According to r²SCAN, amorphous Si0.92Y0.08O1.68N0.187 (remark: a learned potential made the glass) has a formation energy per atom (ΔEf) of -2.738 eV atom⁻¹.
According to r²SCAN+D3, amorphous Ge21As13Se66 (remark: a learned potential made the glass) has a formation energy per atom (ΔEf) of -0.134 eV atom⁻¹.
At the r²SCAN+D3 level, amorphous Ga9Sb12Te79 (remark: a learned potential made the glass) shows a formation energy per atom (ΔEf) of -0.025 eV atom⁻¹.
At the r²SCAN level, amorphous Mg59Si41 oxynitride with 12% N (remark: a learned potential made the glass) shows a formation energy per atom (ΔEf) of -2.661 eV atom⁻¹.
At the r²SCAN+D3 level, amorphous Si18As12Te70 (remark: a learned potential made the glass) shows a formation energy per atom (ΔEf) of 0.054 eV atom⁻¹.
According to r²SCAN+D3, amorphous Ge13Si12Se75 (remark: a learned potential made the glass) has a formation energy per atom (ΔEf) of -0.204 eV atom⁻¹.
According to r²SCAN, amorphous 89.5SiO2·10.5Al2O3 (remark: a learned potential made the glass) has a formation energy per atom (ΔEf) of -2.933 eV atom⁻¹.
According to r²SCAN, melt-quenched amorphous Si0.81La0.13Al0.06O1.66N0.16 (remark: a learned potential made the glass) has a formation energy per atom (ΔEf) of -2.828 eV atom⁻¹.
At the r²SCAN level, amorphous 46Al2O3·33.6SiO2·20.4SrO (remark: a learned potential made the glass) shows a formation energy per atom (ΔEf) of -3.130 eV atom⁻¹.
According to r²SCAN+D3, amorphous Ge12As36Te52 (remark: a learned potential made the glass) has a formation energy per atom (ΔEf) of 0.098 eV atom⁻¹.
At the r²SCAN+D3 level, amorphous Ge22Si15Se63 (remark: a learned potential made the glass) shows a formation energy per atom (ΔEf) of -0.278 eV atom⁻¹.
According to r²SCAN+D3, amorphous As30Sb20Te23.5Se26.5 (remark: a learned potential made the glass) has a formation energy per atom (ΔEf) of -0.003 eV atom⁻¹.
According to r²SCAN, amorphous 84.4SiO2·15.6Al2O3 (remark: a learned potential made the glass) has a formation energy per atom (ΔEf) of -2.934 eV atom⁻¹.
At the r²SCAN level, amorphous Si56Al25Y19 oxynitride with 24% N (remark: a learned potential made the glass) shows a formation energy per atom (ΔEf) of -2.640 eV atom⁻¹.
According to r²SCAN, amorphous 58.7SiO2·19.8Ta2O5·15.6MgO·6TiO2 (remark: a learned potential made the glass) has a formation energy per atom (ΔEf) of -2.931 eV atom⁻¹.
At the r²SCAN+D3 level, amorphous Ge9Si9As33Se9.3S39.7 (remark: a learned potential made the glass) shows a formation energy per atom (ΔEf) of -0.202 eV atom⁻¹.